Q: What does GGA-PBE give for Ni6BSi2 (space group P-62m) (+0.8% uniaxial strain along [0001])?
A: The density of states within about 0.2 eV of the Fermi level is 0.441 states/eV per atom.

Task: estimate the SCAN result for ScGa3 (space group Pm-3m) (lattice fixed to that of LuGa3).
Answer: density of states within about 0.2 eV of the Fermi level 0.411 states/eV per atom and mean Fermi velocity 6.894 10⁵ m/s

Q: What does r²SCAN give for Cs2AuTlI6 (space group P4/mmm) (pressurized to 8 GPa) (remark: doubtful)?
A: The density of states within about 0.2 eV of the Fermi level is 0.164 states/eV per atom.

Task: estimate the RPBE result for ordered Ta0.5Nb0.5Mo (space group Cmm2).
Answer: density of states within about 0.2 eV of the Fermi level 0.642 states/eV per atom and mean Fermi velocity 6.138 10⁵ m/s

Q: What does GGA-PBE give for ordered Zr0.5Ti0.5H (space group Pmmm)?
A: The density of states within about 0.2 eV of the Fermi level is 0.593 states/eV per atom and the mean Fermi velocity is 2.811 10⁵ m/s.

Q: What does GGA-PBEsol give for Co3Fe2Ni5 (space group P4/mmm)?
A: The density of states within about 0.2 eV of the Fermi level is 1.396 states/eV per atom, the spin polarisation near the Fermi level is -78.00 % and the largest spin moment on one atom is 2.794 μB.

Task: estimate the GGA-PBEsol result for Hf2Zr2C3N (space group R-3m) (biaxially strained by -1.2% in the (0001) plane).
Answer: density of states within about 0.2 eV of the Fermi level 0.157 states/eV per atom, energy relative to the unstrained cell 6.313 meV/atom and mean in-plane stress, positive in tension -6.842 GPa

Q: What does revPBE give for Nb (space group Im-3m)?
A: The density of states within about 0.2 eV of the Fermi level is 1.567 states/eV per atom and the mean Fermi velocity is 5.440 10⁵ m/s.

Task: estimate the GGA-PBEsol result for ordered Ta0.5Nb0.5VN2 (space group Pmm2) (remark: doubtful).
Answer: density of states within about 0.2 eV of the Fermi level 0.124 states/eV per atom

Task: estimate the optB88-vdW result for L12 NbRu3 (space group Pm-3m) (at 7.5 GPa).
Answer: density of states within about 0.2 eV of the Fermi level 1.106 states/eV per atom, mean Fermi velocity 4.966 10⁵ m/s, shear modulus (Hill average) 139.0 GPa, Young's modulus (Hill average) 361.7 GPa, elastic constant C11 422.8 GPa and elastic constant C12 242.3 GPa

Task: estimate the SCAN result for ZrPtGe2 (space group Pmn2_1) (+1.5% shear deformation between [010] and [100]).
Answer: density of states within about 0.2 eV of the Fermi level 0.390 states/eV per atom, energy relative to the unstrained cell 0.823 meV/atom and shear stress 0.999 GPa

Task: estimate the GGA-PBEsol result for an isolated sheet of Fe2SbPSe6 (+6% equibiaxial in-plane strain).
Answer: density of states within about 0.2 eV of the Fermi level 0.764 states/eV per atom, spin polarisation near the Fermi level -82.42 %, largest spin moment on one atom 0.879 μB, energy relative to the unstrained cell 66.00 meV/atom and mean in-plane stress, positive in tension 4.539 N/m

Q: What does LDA (VWN) give for Ti2CS2 (space group I4/mmm) (biaxially strained by +0.5% in the (001) plane) (remark: doubtful)?
A: The density of states within about 0.2 eV of the Fermi level is 0.292 states/eV per atom.

Q: What does GGA-PBEsol give for EuGe2-type CaSi2 (space group P-3m1)?
A: The density of states within about 0.2 eV of the Fermi level is 0.203 states/eV per atom, the mean Fermi velocity is 6.586 10⁵ m/s, the shear modulus (Hill average) is 33.09 GPa, the Young's modulus (Hill average) is 84.49 GPa, the energy relative to the R-3m structure is 16.06 meV/atom and the Poisson's ratio (Hill average) is 0.277.

Q: What does r²SCAN give for CrNbN2 (space group P4/mmm) (uniaxial [001] strain of +1.6%)?
A: The density of states within about 0.2 eV of the Fermi level is 0.426 states/eV per atom, the mean Fermi velocity is 6.198 10⁵ m/s, the spin polarisation near the Fermi level is 7.90 % and the largest spin moment on one atom is 2.911 μB.

Q: What does DFT-LDA give for VSn2S6 (space group P-3m1) (remark: doubtful: the average over energy may be far from the value at the Fermi level itself, and can even change the other way)?
A: The density of states within about 0.2 eV of the Fermi level is 0.320 states/eV per atom.